Simulation summary

DFT (PBEsol) run on Zn2SnO4 in Cmmm finished: calculated band gap = 0.61 eV
QSGW run on double perovskite Sr2AlTaO6 in Fm-3m finished: calculated band gap = 6.63 eV
RS-DDH run on YIn2AlN4 in Pm finished: calculated band gap = 1.79 eV
DFT (PBEsol) run on gallium monosulfide (GaS) in Pnnm, +2% uniaxial strain along [100] finished: calculated band gap = 1.81 eV; vs experiment: unstrained GaS (phase not stated): band gap 2.5 eV (indirect, bulk)
sX-LDA run on TiSiC2 in R3m finished: calculated band gap = 1.79 eV
DFT-LDA run on HgGaI₄ in P-1 finished: calculated band gap = 1.74 eV
HSE06 hybrid DFT run on Mg₂SnPbS₂Se₂ in Cm, +2% uniaxial strain along [001] finished: calculated band gap = 1.56 eV
evGW0@r²SCAN run on ScGaN2 in R-3m, +1.6% uniaxial strain along [11-20] finished: calculated band gap = 2.76 eV